* Al8SbAs7 (F-43m), Sc on Al's site, an ordered alloy, on the 16e site with 4 As neighbours at a mean 2.48 Å: DFT (r2SCAN) dNN(Sc–As) at q = 0 2.62 Å, magnitude of the Sc displacement from its lattice site for defect charge 0 0.04 Å